Computed values

With r2SCAN+rVV10, we obtain for O3 adsorbed on W(110), with half a layer of O in threefold hollows (2×1) (coverage 0.88 per nm², reacted: split into 3 × O (on W), 2 O-O bonds opened) a shortest bond from adsorbate O to surface W of 1.99 Å.